Calculated properties

Calculations on RbO (P-62m) with WC yield a calculated bandgap energy of 2.08 eV.

With AM05, we obtain for FeSi-type MnSi (+3% axial strain along [110] at fixed cross-section) a N(E) within ~0.2 eV of EF of 0.745 states/eV per atom, a spin polarisation in the vicinity of the Fermi level of -37.95 % and a largest local spin magnetic moment μ_spin of 1.008 Bohr magnetons. When unstrained MnSi (B20, P213) is measured, the ordered moment is 0.4 μB (for Mn, approximate, helical ordered state).

Calculations on Ba4PdO6 (R-3c) (+2.4% (10-10) biaxial strain, out-of-plane dimension fixed) with LAK yield an orientationally averaged effective hole mass (harmonic average) of 1.557 m0, an energy difference ΔE with respect to the unstrained lattice of 10.59 meV atom⁻¹ and an average in-plane normal stress (+ tensile, − compressive) of 4.063 GPa.

Calculations on a 2D sheet of Cr4S3OBr4 with r²SCAN (remark: doubtful) yield an ionisation energy of 6.31 eV.